Calculated properties

clean Cu(100), N atom (in H3N2; bonded to 2 H and N, and to Cu of the surface) of the adsorbed product of the step N2H4 → NHNH2* + H* (N2H4 dissociates at a bond to H), adsorbate coverage of 0.99 per nm²
functional: RPBE ΔSCF on r2SCAN+rVV10 geometries
remark: the product may have lower forms
core-level N 1s binding energy (from the Fermi level, calibrated to one measured line): 400.35 eV

bare Ir(111), N atom (in a molecule with no bond to the surface; bonded to 2 C and Si) of intact adsorbed SiH3(NiPr2), coverage 0.98 per nm²
functional: PBEsol ΔSCF on r2SCAN+rVV10 geometries
remark: its lab check passed, but had no case like this; at best metastable, as a reacted form is lower
core-level N 1s binding energy (from the Fermi level, calibrated to one measured line): 397.50 eV

TiN(111), with a full layer of NH in the places of the next N, surface N atom (bonded to 3 Ti; accepting an H bond from N; 0.1 Å below the adsorbate-free surface's top heavy atom) beside reacted NH2 (turned into NH3 (with H from the slab, with no bond to the surface)), coverage 1.08 per nm²
functional: RPBE ΔSCF on r2SCAN+rVV10 geometries
remark: its lab check passed, but had no case like this; an idealized termination; other products may be lower
core-level N 1s binding energy (from the Fermi level, calibrated to one measured line): 395.65 eV
core-level N 1s binding-energy shift (relative to the substrate's own line): -1.56 eV

β-Si₃N₄(0001) surface with 6.0 NH₂ and 6.0 NH groups per nm², N atom (in a molecule with no bond to the surface; bonded to N and C) of intact adsorbed benzotriazole, adsorbate coverage of 0.67 per nm²
functional: PBEsol ΔSCF on r2SCAN+rVV10 geometries
remark: its lab check passed, but had no case like this; less sure, as electrons probably drifted into a level that the hole pulls down
core-level N 1s binding energy (from the vacuum level of the adsorbate-free surface, calibrated to one measured line): 403.55 eV
core-level N 1s binding-energy shift (relative to the substrate's own line): 3.00 eV